Task: estimate the r2SCAN with HSE06 band edges result for ruthenium at an interstitial site (Ru_i) in Al3InP4 [No. 215] (atomically ordered alloy, growth limit most favourable to defect formation, ruthenium chemical potential of -0.72 eV measured from the element) (remark: a lower state may be missing; not checked against measurements).
Answer: formation energy at the VBM for charge state +2 1.14 eV, formation energy at the VBM for charge state +1 1.96 eV, formation energy at the VBM for charge state 0 3.24 eV, formation energy at the VBM for charge state -1 5.27 eV, formation energy at the VBM for charge state -2 7.32 eV and formation energy with the Fermi level at midgap 3.16 eV

Q: What does r2SCAN with HSE06 band edges + a hydrogenic model with r2SCAN's band mass give for boron substituting for oxygen (B_O) in ZnMgO2 [No. 26] (ordered alloy, Wyckoff position 2a, neighbors: 2 Mg + 2 Zn, mean distance 1.98 Å, optimal growth conditions for incorporation on this site, element-referenced chemical potentials B: -2.01 eV, O: -3.28 eV) (remark: the host itself is unstable; the chemical potentials are unsure; not checked against measurements)?
A: The formation energy at the VBM for charge state 0 is 6.63 eV.

Task: estimate the HSE06 result for Bi on Si's site in HfSiO4 [I41/amd] (with the pure elements as reservoirs) (remark: not checked against measurements).
Answer: formation energy at the VBM for charge state -4 32.72 eV

Task: estimate the r2SCAN+rVV10 with HSE06 band edges result for cobalt substituting for germanium (Co_Ge) in Ge4Se3S [No. 2] (ordered alloy, 2i, first shell of 1 S plus 2 Se averaging 2.53 Å, optimal growth conditions for this defect, elemental-referenced chemical potentials -0.9 eV for Co and 0 eV for Ge) (remark: the defect may not keep this charge in a larger cell; not checked against measurements).
Answer: formation energy at the VBM for charge state +1 1.64 eV

Q: What does r2SCAN+rVV10 with HSE06 band edges give for rhenium substituting for magnesium (Re_Mg) in CdMg3Te4 [No. 215] (ordered alloy, at the chemical-potential limit that minimizes the defect formation energy, μ_Re = 0 eV and μ_Mg = -1.81 eV referenced to the elements) (remark: an unsure finite-size correction; not checked against measurements)?
A: The formation energy at the VBM for charge state +3 is 1.86 eV.

Task: estimate the r2SCAN+rVV10 with HSE06 band edges result for oxygen at an interstitial site (O_i) in Al4Sb3As [No. 215] (atomically ordered alloy, growth limit most favourable to defect formation, oxygen chemical potential of -5.29 eV measured from the element) (remark: not converged with the cell's size; a lower state may be missing; not checked against measurements).
Answer: formation energy at the VBM for charge state -1 3.83 eV

Q: What does r2SCAN with HSE06 band edges give for magnesium substituting for hafnium (Mg_Hf) in HfO2 [No. 137] (growth conditions chosen to minimise the dopant's formation energy, chemical potentials of -4.85 eV (Mg) and -9.07 eV (Hf) referenced to the elements) (remark: not checked against measurements)?
A: The formation energy at the VBM for charge state +2 is -0.24 eV and the formation energy at the VBM for charge state +1 is 1.68 eV.

Q: What does r2SCAN with HSE06 band edges + a hydrogenic model with r2SCAN's band mass give for selenium substituting for antimony (Se_Sb) in Al8SbAs7 [No. 216] (ordered alloy, at the chemical-potential limit that minimizes the defect formation energy, μ_Se = -1.68 eV and μ_Sb = -0.54 eV referenced to the elements) (remark: not checked against measurements)?
A: The formation energy at the VBM for charge state 0 is 0.44 eV.